Computed values

[DFT (r2SCAN)] amorphous InGaZnO₄ cooled from the melt at 3 K/ps, O atom (bonded to 3 In and 1 Ga; 2.60 Å from the defect) at an O vacancy holding one H (charge +1; as H on metal; the missing O was bonded to 2 In, 1 Ga and 1 Zn; nearest metals In at 2.1 Å, Zn at 2.2 Å, Ga at 2.2 Å, In at 2.8 Å and Ga at 3.3 Å) (remark: such values missed their lab check; a learned potential made the glass; includes a lasting rearrangement of the glass; the sign means little, as η is near 1): ¹⁷O QCC (C_Q) = 3.35 MHz, asymmetry ηQ of the quadrupole coupling tensor = 0.97